First-principles data

- trigonal HfTi4Se8Te2 (P-3m1, trigonal), neutral hydrogen interstitial, 45-atom cell, from the pure elements: HSE06+D3(BJ) (remark: doubtful: it includes the strain energy of another functional's geometry) defect formation enthalpy ΔH_f 0.34 eV
- Pt2SSe3, two-dimensional crystal: hybrid DFT (HSE06) (remark: doubtful) electron affinity 4.37 eV
- triclinic Ti2Nb2C3 (P-1, triclinic), neutral antisite niobium on the titanium sublattice, 28-atom cell: hybrid DFT (HSE06) density of states within about 0.4 eV of the Fermi energy 0.303 states/eV per atom
- Ti8GaC4 (I4/m): MACE-MPA-0 (machine-learned potential) elastic constant C11 116.7 GPa, elastic constant C12 218.1 GPa, elastic constant C13 95.97 GPa, elastic constant C33 300.4 GPa, elastic constant C44 84.79 GPa
- As2Se3 (Pnma): PET-OMat-S+D3(BJ) (machine-learned potential) formation energy -0.10 eV atom⁻¹ [lab value: As2Se3 (phase not stated): formation enthalpy -102.6 kJ/mol]
- rhombohedral Pt2Sn3 (R-3c, rhombohedral), (10-11) slab, 8.3 Å film: SG4 calculated band gap E_g 0.00 eV
- tetragonal PdPtGe (P4/nmm, tetragonal), (100) slab, 7.7 Å film: DFT (r2SCAN) density of states within about 0.2 eV of the Fermi energy 0.391 states/eV per atom
- monoclinic CdZn3S2Se2 (Cm, monoclinic): PET-OMat-S (machine-learned potential) formation energy -0.72 eV atom⁻¹
- orthorhombic Ca2ZrO4 (Pbam, orthorhombic), (100) slab, 11.4 Å film: hybrid DFT (HSE06) surface formation energy 1.41 J/m2
- D019 Ti3In, zinc replacing indium, 1 in 6: DFT (r2SCAN) density of states within about 0.4 eV of the Fermi energy 1.157 states/eV per atom
- trigonal Hg2ZnSe3 (P3m1, trigonal), (11-20) slab, 4.2 Å film: PET-MAD-S 1.6 (machine-learned potential) surface formation energy 0.21 J/m2
- tetragonal BeCN2 (I-42d, tetragonal): hybrid DFT (HSE06) a 7.765 Å, c-axis length 5.021 Å, mass per unit volume 2.152 g/cm^3, mean nearest-neighbour distance 1.343 Å, smallest interatomic separation 1.216 Å
- rhombohedral Zn7S6Se (R3m, rhombohedral), neutral vacancy on the zinc sublattice (site 2 of 7), 42-atom cell, from the pure elements: DFT (r2SCAN) defect formation enthalpy ΔH_f 4.45 eV
- orthorhombic Al2TiO5 (Cmc21, orthorhombic), silicon replacing aluminum (site 1 of 2), 1 in 12: AM05 (remark: doubtful: it includes the strain energy of another functional's geometry) substitution energy E_sub 2.01 eV
- hexagonal TaIrAl (P-62m, hexagonal): v2-sregTM density of states within about 0.4 eV of the Fermi energy 0.423 states/eV per atom
- Y8RuIrSe6 (Immm): PET-MAD-S 1.6 (machine-learned potential) incompressibility 61 GPa
- V3Ru2Fe2 (R-3m), (0001) surface, 5.9 Å film: DFT (r2SCAN) (remark: doubtful) E_vac − E_F 4.02 eV
- tetragonal Nb4W5Mo (P4/mmm, tetragonal), (101) slab, 12.5 Å film: DFT (r2SCAN) mean nearest-neighbour distance 2.692 Å, separation of the film's two opposite outermost atomic planes 11.81 Å, smallest interatomic separation 2.516 Å
- PtN2 (Pa-3), Rh substituting for Pt, 1 in 16: r2SCAN+rVV10 calculated widest DOS gap near the Fermi level E_F 1.433 eV, calculated E_LUMO − E_HOMO 0.000 eV
- tetragonal BaNb4O6 (P4/mmm, tetragonal), hydrogen replacing oxygen (6-fold site), 1 in 24: DFT (r2SCAN) density of states within about 0.4 eV of the Fermi energy 0.222 states/eV per atom
- NaLi3H4Se4 (P2): hybrid DFT (HSE06) directionally averaged hole effective mass (harmonic mean) 0.944 mₑ, polycrystalline shear modulus in the Voigt-Reuss-Hill approximation 5.72 GPa, Hill-averaged Young's modulus 15.34 GPa, frequency of the highest optical mode at Γ in the computed cell 2404 1/cm, ν_VRH 0.340, polycrystalline longitudinal sound velocity 3.064 km/s
- triclinic Al7P4Sb2As (P1, triclinic): DFT (PBEsol) directionally averaged hole effective mass (harmonic mean) 0.361 mₑ, polycrystalline shear modulus in the Voigt-Reuss-Hill approximation 38.90 GPa, Hill-averaged Young's modulus 99.15 GPa, frequency of the highest optical mode at Γ in the computed cell 421.4 1/cm, energy of mixing ΔE_mix (reference states: Al7P4Sb3 and Al7P4As3, both in space group R3) 4.529 meV atom⁻¹, ν_VRH 0.274
- monoclinic Sr2PrSbO6 (P21/c, monoclinic), rubidium replacing strontium, 25% Rb: PBEsol+SOC (remark: doubtful) total magnetic moment per cell 2.892 μB, highest spin moment of any atom 1.429 μB, maximum on-site orbital magnetic moment (absolute value) 1.069 μB
- monoclinic Ni7Al3 (C2/m, monoclinic), (010) slab, 5.4 Å film: WC (remark: doubtful: it includes the strain energy of another functional's geometry) surface formation energy 2.59 J/m2